At the optB88-vdW level, Ge₂MoSi₄W₂ [Fmm2] shows a near-Fermi-level density of states (DOS, window half-width ≈ 0.4 eV) of 0.168 states/eV per atom.
According to PBE+D3(BJ), a neutral sulfur vacancy (V(S)) (site 3 of 3) in LiS₆Ti₃ [P3̄m1] (40-atom cell) has a near-Fermi-level density of states (DOS, window half-width ≈ 0.4 eV) of 0.456 states/eV per atom.
According to DFT-r2SCAN, Ga substituting for Si (next to 3 Co and 6 Ti) in TiCoSi [P31m] (1 in 9) has a near-Fermi-level density of states (DOS, window half-width ≈ 0.4 eV) of 0.616 states/eV per atom.
At the DFT-PBEsol level, NbSi₂ [P3₁12] shows a near-Fermi-level density of states (DOS, window half-width ≈ 0.4 eV) of 0.327 states/eV per atom.
According to DFT-PBE, Mg2AsH [P4/mmm] has a near-Fermi-level density of states (DOS, window half-width ≈ 0.4 eV) of 0.067 states/eV per atom.
According to DFT-r2SCAN, BrCo₂P [P6̄m2] (remark: doubtful) has a near-Fermi-level density of states (DOS, window half-width ≈ 0.4 eV) of 0.503 states/eV per atom.
According to DFT-PBEsol, a neutral silicon vacancy (V(Si)) in CSiZr₂ [Pmc2₁] (32-atom cell) has a near-Fermi-level density of states (DOS, window half-width ≈ 0.4 eV) of 0.396 states/eV per atom.
According to DFT-PBE, a neutral N vacancy (next to 3 Ta and 3 W) in TaW2N3 [P-6m2] (24-atom cell) has a near-Fermi-level density of states (DOS, window half-width ≈ 0.4 eV) of 0.392 states/eV per atom.
At the DFT-PBE level, Ge₂Si₄Ta₃ [C2] shows a near-Fermi-level density of states (DOS, window half-width ≈ 0.4 eV) of 0.312 states/eV per atom.
According to r²SCAN+D3(BJ), an iodine substitutional on selenium (I(Se)) (site 2 of 2) in Hf₂SSe₂Te [P3m1] (12.5% I) (remark: doubtful) has a near-Fermi-level density of states (DOS, window half-width ≈ 0.4 eV) of 0.200 states/eV per atom.
At the DFT-r2SCAN level, Ge substituting for Si (next to 1 Co, 6 Ni and 6 Si) in CoNi3Si4 [R3] (1 in 16) shows a near-Fermi-level density of states (DOS, window half-width ≈ 0.4 eV) of 0.292 states/eV per atom.
At the WC level, a chlorine substitutional on sulfur (Cl(S)) (next to 2 Hf and 1 Sn) in a sheet of HfS₄Sn (12.5% Cl) shows a near-Fermi-level density of states (DOS, window half-width ≈ 0.4 eV) of 0.159 states/eV per atom.